Crystal, Symmetry, System, Theory, Upper cut-off frequency enclosing 50% of the integrated spectral thermal conductivity κ(ω) [cm^-1], Upper cut-off frequency enclosing 90% of the integrated spectral thermal conductivity κ(ω) [cm^-1]
SnPtSe₄, P2/m, 300 K, r2SCAN+rVV10, 56, 109
indium(III) phosphate, I4₁/amd, 600 K, r2SCAN meta-GGA, 92, 306
CrUO4, Pbcn, at 300 K, r2SCAN+U, 65, 174
GaScS₃, Pnma, 600 K, r2SCAN meta-GGA, 47, 118
Cu₂Ba₂O₅, Pna2₁, 300 K, r2SCAN meta-GGA, 33, 108
Cu₂Ba₄O₇, P2₁/c, 600 K, r2SCAN meta-GGA, 43, 107
Ba2TmInSe5, Cmc21, at 600 K, r2SCAN+rVV10, 35, 89
AlB2-type scandium diboride, -, 600 K, r2SCAN meta-GGA, 178, 577